Calculated properties

compound  symmetry  case  theory  computed smallest direct gap [eV]
WMo2Se2Te4  P3m1  -  LDA  0.766
Sr2Bi2O7  C2/m  -  PBEsol  1.086
SrBi2O6  P-31m  -  DD-RSH-CAM  4.162
In2Al4Sb3As3  P3m1  -  HSEsol  0.271
ScSbGa2O6  R3  fixed ScSbIn2O6 cell  AK13  2.930
AgAuSnO2  C2/c  -  HSE06  1.939
ordered ZnS0.5Te0.5  R3m  -  r2SCAN  0.701
Lu2Pb2O7  Fd-3m  -  MVS  1.903